Compound; Symmetry; System; Method; Remark; Isotropic ¹³⁹La hyperfine coupling a [MHz]; Axial ¹³⁹La hyperfine coupling b (A∥ = a + 2b) [MHz]
hexagonal La2O3; P-3m1; Ge on La's site next to interstitial O, charge 0, spin 1/2, about C1 symmetry, nucleus: La with 8 O at 2.39 to 2.82 Å, 2.82 Å from the atom with the most spin, mean of 2 alike; PBEsol on HSE06 geometries; "this charge is never the stable one; the isotropic part lacks core polarization"; -14.9; -1.00